Calculated properties

| Crystal | Space group | Case | Theory | Remark | Result |
|---|---|---|---|---|---|
| BiSbTe₃ | R3m | two-dimensional (2D) nanosheet, 2 monolayers | PBE+D3(BJ) | - | average nearest-neighbor distance 3.057 Å; thickness excluding van der Waals radii 17.56 Å; mean interlayer distance 10.09 Å |
| hexagonal GdCl₃ | - | (0001) surface plane, t_film = 4.1 Å | PBE | - | average nearest-neighbor distance 2.738 Å; slab thickness between the outermost nuclei 2.995 Å; separation of the closest pair of atoms 2.738 Å |
| GaTlZnO₄ | R3m | (112̄0) surface plane, t_film = 5.1 Å | PBEsol | - | average nearest-neighbor distance 1.944 Å; slab thickness between the outermost nuclei 3.884 Å; separation of the closest pair of atoms 1.852 Å |
| epsilon-FeSi | - | (001) surface plane, t_film = 6.7 Å | PBE | doubtful | average nearest-neighbor distance 2.311 Å; slab thickness between the outermost nuclei 5.206 Å; separation of the closest pair of atoms 2.300 Å |
| NbLiO₃ | C2/c | (001) surface plane, t_film = 9.8 Å | r2SCAN | - | average nearest-neighbor distance 1.857 Å; slab thickness between the outermost nuclei 11.14 Å; separation of the closest pair of atoms 1.745 Å |
| ZrSnS4 | Imma | (110) surface, 10.2 Å film | LDA | - | average nearest-neighbor distance 2.438 Å; slab thickness between the outermost nuclei 8.570 Å; separation of the closest pair of atoms 2.387 Å |
| HfZrCN | P4/mmm | (110) surface, 4.6 Å film | PBE | - | average nearest-neighbor distance 2.228 Å; slab thickness between the outermost nuclei 2.424 Å; separation of the closest pair of atoms 2.159 Å |
| rutile TiO2 | P42/mnm | (110) surface, 9.7 Å film | LDA | - | average nearest-neighbor distance 1.871 Å; slab thickness between the outermost nuclei 8.861 Å; separation of the closest pair of atoms 1.816 Å |
| TiGe₂O₆ | C2/c | (001) surface plane, t_film = 7.9 Å | PBEsol | - | average nearest-neighbor distance 1.769 Å; slab thickness between the outermost nuclei 8.209 Å; separation of the closest pair of atoms 1.682 Å |
| tetragonal SnBaF₄ | - | two-dimensional (2D) nanosheet, 1 ML | PBE+D3(BJ) | - | average nearest-neighbor distance 2.348 Å; thickness excluding van der Waals radii 8.295 Å; cell parameter a 4.407 Å |
| Al₃In₃SbP₂As₃ | P31m | (101̄0) surface plane, t_film = 12.4 Å | PBEsol | - | average nearest-neighbor distance 2.455 Å; slab thickness between the outermost nuclei 11.30 Å; separation of the closest pair of atoms 2.310 Å |
| Hg₂CdS₃ | P3m1 | (112̄0) surface plane, t_film = 4.2 Å | PBE | - | average nearest-neighbor distance 2.490 Å; slab thickness between the outermost nuclei 2.482 Å; separation of the closest pair of atoms 2.486 Å |
| Li5Bi | R32 | (10-10) surface, 9.1 Å film | PBE | - | average nearest-neighbor distance 2.813 Å; slab thickness between the outermost nuclei 8.524 Å; separation of the closest pair of atoms 2.562 Å |
| OsSbS | P21/c | (001) surface, 11.6 Å film | PBEsol | - | average nearest-neighbor distance 2.381 Å; slab thickness between the outermost nuclei 9.836 Å; separation of the closest pair of atoms 2.249 Å |
| Ga₂InN₃ | Cmc2₁ | (110) surface plane, t_film = 9.9 Å | PBEsol | - | average nearest-neighbor distance 1.941 Å; slab thickness between the outermost nuclei 8.277 Å; separation of the closest pair of atoms 1.840 Å |
| PdPtGe₂ | Pmn2₁ | (010) surface plane, t_film = 5.8 Å | PBE | - | average nearest-neighbor distance 2.522 Å; slab thickness between the outermost nuclei 4.887 Å; separation of the closest pair of atoms 2.502 Å |